Computed values

Q: What does r²SCAN give for AlO5Sr2Y (Fmmm)?
A: The volume is 13.4 Å³ per atom.